First-principles data

hfac* → CF₃C(O)CC(CF₃)O* + H* on the Rh(100) surface, hfac: hexafluoroacetylacetonate by RPBE//rev-vdW-DF2 (remark: not checked against measurements) → reaction energy (each species adsorbed separately) -0.12 eV
P diffusion into the Ru(101̄0) surface, 1.4 P atoms/nm² coverage, out of the favoured surface site into the favoured site 2.15 to 4.3 Å below the surface by rev-vdW-DF2 + harmonic transition-state theory (remark: not checked against measurements; the saddle leads to a state with a displaced host atom) → log10 of the rate constant in s⁻¹ (200 °C) -47.8, log10 of the rate constant in s⁻¹ (300 °C) -37.2, log10 of the rate constant in s⁻¹ (400 °C) -29.8
GaN(0001):OH/H₂O (3:1 over the surface Ga atoms), reaction O-H* + TiCl4 → O-TiCl3* + HCl (first ligand exchange), 1.05 nm² supercell by RPBE//r2SCAN+rVV10 (remark: not checked against measurements; other bonds change too; the polar slab has an unscreened field) → adsorption energy before reaction (negative if bound) 0.12 eV, reaction energy (from the separated reactants to the separated products) 0.22 eV, reaction energy (from the separated reactants to the adsorbed products, before desorption) 0.08 eV, desorption energy of the gaseous product 0.14 eV
MgSe₈Zn₇ (space group F4̄3m), Gd at the Mg position (GdMg), atomically ordered alloy by r²SCAN → distance from the Gd atom to its nearest neighbour, Se (charge +1) 2.71 Å, displacement of the Gd atom from the lattice site (charge +1) 0.05 Å